Compound & Space group & System & Functional & Remark & Result \\
\hline
Ge2 Ni1 Pd1 Pt2 Si2 & Pm, monoclinic & - & DFT-PBEsol & - & density of states within about 0.2 eV of the Fermi level 0.293 states/eV per atom \\
Au1 Cu2 Sn1 & Fm-3m, cubic & - & TPSS & - & density of states within about 0.2 eV of the Fermi level 0.260 states/eV per atom; mean Fermi velocity 11.05 10⁵ m/s \\
Al1 Cu1 N2 Rb1 & P-4m2, tetragonal & +1% biaxial (001) strain at constant perpendicular cell length & DFT (LDA) & - & density of states within about 0.2 eV of the Fermi level 0.379 states/eV per atom; spin polarisation near the Fermi level 35.41 %; largest spin moment on one atom 0.306 μB \\
WC-type NbN & - & +1% biaxial (0001) strain at constant perpendicular cell length & DFT (LDA) & - & density of states within about 0.2 eV of the Fermi level 0.129 states/eV per atom; energy relative to the unstrained cell 5.501 meV/atom; mean in-plane stress, positive in tension 8.191 GPa \\
Al2 Cu1 Ni1 Ru1 & I4mm, tetragonal & - & WC & - & density of states within about 0.2 eV of the Fermi level 0.533 states/eV per atom \\
rocksalt TiN & - & +1% [001] uniaxial strain & DFT-PBE & - & density of states within about 0.2 eV of the Fermi level 0.427 states/eV per atom; mean Fermi velocity 6.975 10⁵ m/s; energy relative to the unstrained cell 1.498 meV/atom; uniaxial stress, positive in tension 5.069 GPa \\
Nb1 Ru2 Ta1 & P4/mmm, tetragonal & +1.6% biaxial strain parallel to (001) & optB88-vdW & - & density of states within about 0.2 eV of the Fermi level 0.974 states/eV per atom; mean Fermi velocity 3.412 10⁵ m/s; mean in-plane stress, positive in tension 5.117 GPa \\
N2 Ti1 W1 & R-3m, rhombohedral & - & WC & - & density of states within about 0.2 eV of the Fermi level 0.517 states/eV per atom; mean Fermi velocity 6.089 10⁵ m/s \\
As1 Ga3 P3 Sb1 & Cm, monoclinic & - & DFT-PBE & - & density of states within about 0.2 eV of the Fermi level 0.102 states/eV per atom \\
Mn1 Ru3 & R-3m, rhombohedral & - & DFT-PBE & not the ground state & density of states within about 0.2 eV of the Fermi level 1.774 states/eV per atom; mean Fermi velocity 2.825 10⁵ m/s; spin polarisation near the Fermi level 16.63 %; largest spin moment on one atom 3.009 μB \\
Fe3Ni5 & Pmm2 & +0.5% biaxial strain in the (001) plane & DFT-PBE & - & density of states within about 0.2 eV of the Fermi level 1.008 states/eV per atom; spin polarisation near the Fermi level -65.43 %; largest spin moment on one atom 2.678 μB; energy relative to the unstrained cell 0.558 meV/atom; mean in-plane stress, positive in tension 1.685 GPa \\
Li3 S2 Se1 & P4/mmm, tetragonal & at a pressure of 10 GPa & PW91 & - & density of states within about 0.2 eV of the Fermi level 0.260 states/eV per atom \\
Re1 Te2 & - & ultrathin sheet & DFT-PBE & - & density of states within about 0.2 eV of the Fermi level 0.671 states/eV per atom \\
C2 V1 Zr1 & C2/m, monoclinic & +1.6% [100] uniaxial strain & DFT-PBE & - & density of states within about 0.2 eV of the Fermi level 0.440 states/eV per atom; energy relative to the unstrained cell 2.672 meV/atom; uniaxial stress, positive in tension 4.944 GPa \\
Nb1 P2 Ta1 & P-6m2, hexagonal & at a pressure of 16 GPa & DFT-r2SCAN & - & density of states within about 0.2 eV of the Fermi level 0.141 states/eV per atom \\
RuPdZnPb & P4mm & -1.6% biaxial strain in the (001) plane & DFT-PBEsol & - & density of states within about 0.2 eV of the Fermi level 0.501 states/eV per atom; mean Fermi velocity 4.396 10⁵ m/s; energy relative to the unstrained cell 5.335 meV/atom; mean in-plane stress, positive in tension -2.994 GPa \\